r2SCAN+U run on Ni2Mn3Fe(PO4)6 (P1) finished: density of states effective mass for electrons = 2.0 m_e, Nc at 300 K = 7.1e+19 per cm³, separation between the lowest conduction band and the next one of the same spin = 0.40 eV, absolute energy difference between the majority- and minority-spin conduction band edges = 0.38 eV, hole effective mass mh* = 3.3 m_e, effective hole mass for density of states calculations = 3.8 m_e
r2SCAN run on CaMgSe2 (R-3m) finished: B0 = 58 GPa